Computed values

Compound, Symmetry, Method, Least direct gap by QSGW [eV]
monoclinic Zr2ON2, C2/m, QSGW, 3.71